the reaction CHCCHCHCCH* → CHCCHCHCC* + H* on Mo(111) | harmonic transition-state theory on RPBE//rev-vdW-DF2 | log10 of the forward rate constant in s⁻¹ (200 °C) 8.3 | log10 of the forward rate constant in s⁻¹ (300 °C) 9.2 | log10 of the forward rate constant in s⁻¹ (400 °C) 9.8 | log10 of the backward rate constant in s⁻¹ (300 °C, per site at unit coverages) 5.5 | log10 of the reaction probability per collision from the gas (300 °C) 0.0
reduced-density amorphous SiO2, reaction Si-O + HF → Si-F + H-O of one molecule with one Si-O bond, for cleavage of one 1.61 Å bond selected for a low transition-state energy, where the attacked Si has 4 O neighbors and the departing O has 2 Si neighbors, with an Si–O–Si angle of 125° | transition-state theory on r²SCAN+rVV10 (remark: not checked against measurements; the glass is a bond-switching model; the highest of 2 saddles; no tunnelling or back reaction) | log10 of the prefactor in s⁻¹ (including the zero-point term, 900 °C) 11.9
InGaZnO4 (amorphous, low density, 4.75 g/cm³), Zn atom (bonded to 4 O; 3.81 Å from the defect) at interstitial H (charge -1; as H on metal; nearest metals Zn at 1.6 Å, In at 2.5 Å, Zn at 2.7 Å, Zn at 3.0 Å and In at 3.1 Å) | DFT (r2SCAN) (remark: such values missed their lab check; a learned potential made the glass; usually not the lowest form at this charge; includes a lasting rearrangement of the glass) | quadrupole coupling C_Q of ⁶⁷Zn -17.6 MHz | field-gradient asymmetry η 0.89
alpha-Al2O3 (R-3c), Si on Al's site next to interstitial H, charge +1, spin 1/2, about C1 symmetry, nucleus: O with 4 Al at 1.84 to 1.98 Å and 1 H at 2.03 Å, 2.03 Å from the atom with the most spin | hybrid DFT (HSE06) (remark: this charge is never the stable one) | principal ¹⁷O hyperfine value (smallest in size) -29.2 MHz | principal ¹⁷O hyperfine value (middle in size) -29.3 MHz | principal ¹⁷O hyperfine value (largest in size) -56.4 MHz | core-polarization part of the isotropic ¹⁷O hyperfine coupling 6.64 MHz
adlayer of RuCp on Ru(10-15), in-plane cell area 1.35 nm² | r²SCAN+rVV10//rev-vdW-DF2 (remark: not checked against measurements; at best metastable in rev-vdW-DF2) | mean formation energy per adsorbate (3.7 per nm², against Ru(s), CH4(g) and H2(g)) 5.22 eV
a single Pt adatom on Si(111), with one H on each top Si atom | DFT (PBEsol) (remark: the same calculation in r2SCAN+rVV10 missed its lab check on metal adatoms; it lies within the top layers, so is no ordinary adatom) | adsorption energy from the free atom (negative if bound) -5.520 eV
bare monoclinic HfO2(001), ordered monolayer of the thiol C10H5F17S (R-SH → RS* + H*, R = 1H,1H,2H,2H-perfluorodecyl, H* on a surface anion), 3.79 molecules per nm², 1 per cell | optB88-vdW on rev-vdW-DF2 geometries (remark: not checked against measurements) | reaction energy per molecule (from the uncoated surface and the gas, negative if favourable) -2.71 eV